compound  space group  case  functional  remark  result
Ga4Y4Ba  Pmmn  -  r²SCAN+rVV10  -  volume per atom 27.8 Å3/atom
Pr2TeSe2  I-42d  -  r²SCAN+rVV10, with faces that a learned potential relaxed and DFT didn't  -  energy of formation of a 5 nm nanocrystal based on surface slabs optimised with an ML potential instead of DFT -1.872 eV/atom
Co8Ir15Zn9  P3m1  -  r2SCAN  -  modulus of rigidity (G) 120 GPa; elastic modulus 309 GPa
CaF2-type nickel disilicide  -  (111) facet  r2SCAN  on (111), next to Si  Ea(H2(g) dissociative adsorption, r2SCAN) 1 eV; r²SCAN transition state energy for dissociative chemisorption of H2 1.00 eV; H2 dissociated-state energy with the fragments next to each other (r2SCAN meta-GGA) -0.55 eV